First-principles data

Q: What does r²SCAN give for a (100) film of Au₂Ag₃ (thickness of about 10 Å, with substitution of the outermost Ag by Zn)?
A: The work function is 4.79 eV.

Task: estimate the r²SCAN result for a neutral Sc-on-Mg antisite defect (Sc(Mg)) (site 1 of 2) in Mg₃Sc₄Hf (No. 123) (supercell of 32 atoms).
Answer: density of states within about 0.4 eV of the Fermi level 1.055 states/eV per atom

Task: estimate the optB86b-vdW result for the (001) surface of HfMoGe (Pnma) (12.4 Å film).
Answer: work function 4.49 eV

Task: estimate the r²SCAN result for ScIrGa (Pnma).
Answer: lattice constant a 6.360 Å, lattice constant b 4.270 Å, lattice constant c 7.486 Å, density 10.03 g/cm³, mean distance to the nearest neighbour 2.568 Å and shortest distance between two atoms 2.507 Å

Task: estimate the HSE result for the (110) surface plane of VRh₃Ga₂ (No. 123) (film thickness 6.0 Å) (remark: doubtful: it includes the strain energy of another functional's geometry).
Answer: surface energy 1.90 J/m²

Q: What does HSE give for a neutral Rh-on-Mg antisite defect (Rh(Mg)) in MgLaRh₄ (No. 216) (24 atoms per supercell, pure elements as reference) (remark: doubtful: it includes the strain energy of another functional's geometry)?
A: The formation energy is 2.12 eV.

Q: What does r²SCAN give for the (11-20) surface of HfZrAsP (P-6m2) (9.2 Å film)?
A: The density of states within about 0.2 eV of the Fermi level is 0.426 states/eV per atom.

Task: estimate the GGA-PBEsol result for the (100) surface plane of In₃AsS₂ (No. 71) (film thickness 7.9 Å).
Answer: surface energy 0.47 J/m²

Q: What does HISS give for the (010) surface plane of ordered LiBr₀.₅I₀.₅ (No. 8) (film thickness 4.3 Å)?
A: The calculated smallest direct gap is 6.214 eV.

Q: What does r2SCAN+D3(BJ)-ATM give for Cd6Hg2PS7 (Amm2) (close pair) (remark: doubtful: the moment doesn't fit the electron count, so bands are partly filled on this k-mesh)?
A: The net spin moment of the cell is 0.815 μB and the largest spin moment on one atom is 0.179 μB.

Q: What does WC give for Mg₂SiO₄ (No. 36)?
A: The calculated widest gap near the Fermi level is 4.778 eV and the calculated gap between filled and empty levels is 4.778 eV.
When Mg2SiO4 (forsterite, Pnma) is measured, the band gap is 7.8 eV.

Q: What does rev-vdW-DF2 give for MoCo₈ (No. 139) (remark: doubtful)?
A: The magnetic moment is 0.95 μB per atom.

Task: estimate the GGA-PBEsol result for a neutral Al vacancy (site 3 of 4) in ScHf3Al8 (P3m1) (36-atom cell, from the pure elements).
Answer: formation energy 1.87 eV

Q: What does r²SCAN give for Si-site Be (Be(Si)) in B20 CoSi (with 6.25% beryllium)?
A: The calculated gap between filled and empty levels is 0.000 eV.

Q: What does r2SCAN+SOC give for TiNbCAs (No. 164)?
A: The density of states within about 0.4 eV of the Fermi level is 0.272 states/eV per atom.

Q: What does r2SCAN+D3(BJ) give for a sheet of Cu₂SnCl₆ (No. 146) (1-layer-thick film)?
A: The ionization energy is 6.09 eV.

Q: What does r²SCAN give for the (001) surface of VPd2NiGe2 (P21/m) (21.6 Å film) (remark: doubtful)?
A: The density of states within about 0.2 eV of the Fermi level is 0.488 states/eV per atom, the spin polarisation near the Fermi level is 8.23 % and the largest spin moment on one atom is 2.274 μB.

Q: What does r²SCAN give for the (100) surface plane of BaAuIn₃ (No. 107) (film thickness 7.1 Å) (remark: doubtful)?
A: The density of states within about 0.2 eV of the Fermi level is 0.511 states/eV per atom.

Task: estimate the HSE result for the (001) surface plane of Hf₂PtGa₂ (No. 12) (film thickness 8.6 Å).
Answer: density of states within about 0.2 eV of the Fermi level 0.369 states/eV per atom

Q: What does SOGGA give for the (010) surface of W4Ni3 (Cm) (6.6 Å film) (remark: doubtful: the cell's symmetry or starting geometry may have kept it from a lower structure)?
A: The work function is 4.33 eV.

Task: estimate the GGA-PBEsol result for the (101) surface plane of Sr₂Cu₆As₅ (No. 139) (film thickness 12.4 Å) (remark: doubtful: the cells may differ in a second way, such as a distortion that only some of them made, so their differences needn't come from the stated change).
Answer: surface energy 0.77 J/m²

Q: What does GGA-PBEsol give for the (110) surface plane of Nb₅Cu (No. 123) (film thickness 7.0 Å)?
A: The density of states within about 0.2 eV of the Fermi level is 1.206 states/eV per atom.

Q: What does LDA+U give for a sheet of AuCoF6?
A: The ionization energy is 8.60 eV.

Task: estimate the optB88-vdW result for the (110) surface plane of La₃Cu (No. 123) (film thickness 10.3 Å) (remark: doubtful: it includes the strain energy of another functional's geometry).
Answer: surface energy 0.86 J/m²